According to rev-vdW-DF2, the NH2 adsorption complex on clean Mo(110) (molecularly adsorbed at 0.89 per nm²) has a minimum N-Mo distance between adsorbate N and surface Mo of 2.17 Å.